Simulation summary

MgCdHF3 in Cmcm / PBE0@PBE / calculated min. direct gap: 7.013 eV
NaNiSe2 in C2/c, -1% biaxial strain in the (001) plane / PET-OMat-S (machine-learned potential) (remark: doubtful: it relaxed to a cell whose proportions differ from the given one's by over 8%) / E_strain: 0.772 meV/atom / mean in-plane normal stress in the tension-positive convention: -0.566 GPa